1. LaYGa2O6 in R32: DFT-LDA (remark: doubtful: the cell and its end members may not have kept one structure) energy relative to the composition-weighted average of LaGaO3 and YGaO3 in their R-3c forms 12.96 meV per atom